Simulation summary

As2 Co1 Sc6 (P-62m, no. 189) / r²SCAN / wavelength at the reflectance minimum 440 nm / R at the reflectance dip 36 %
Ba2 Ni1 (P63mc, no. 186) / r2SCAN+rVV10 / wavelength at the reflectance minimum 400 nm / R at the reflectance dip 48 %
La2SeS (P4/mmm) / r2SCAN+rVV10 / wavelength at the reflectance minimum 540 nm / R at the reflectance dip 19 %
Cu2MnIn (Fm-3m) / r²SCAN / wavelength at the reflectance minimum 530 nm / R at the reflectance dip 27 %
Au2In2Sn (Cmcm) / r²SCAN / wavelength at the reflectance minimum 700 nm / R at the reflectance dip 67 %
Ca1 Pd1 Zn4 (F-43m, no. 216) / r²SCAN / wavelength at the reflectance minimum 400 nm / R at the reflectance dip 48 %
Ge1 P3 Pd4 Sr2 (P-4m2, no. 115) / r²SCAN / wavelength at the reflectance minimum 410 nm / R at the reflectance dip 19 %
YbRu2P2 (I4/mmm) / r²SCAN / wavelength at the reflectance minimum 690 nm / R at the reflectance dip 40 %
Ag2 Ba3 Mg1 (P4/mmm, no. 123) / r²SCAN / wavelength at the reflectance minimum 680 nm / R at the reflectance dip 29 %
Cu1 In1 Nb2 (P4/mmm, no. 123) / r²SCAN / wavelength at the reflectance minimum 580 nm / R at the reflectance dip 48 %
Y6Sb2TeSe3 (C2/m) / r2SCAN+rVV10 / wavelength at the reflectance minimum 620 nm / R at the reflectance dip 23 %
Au1 Pd1 Sc1 Zr1 (F-43m, no. 216) / r²SCAN / wavelength at the reflectance minimum 460 nm / R at the reflectance dip 27 %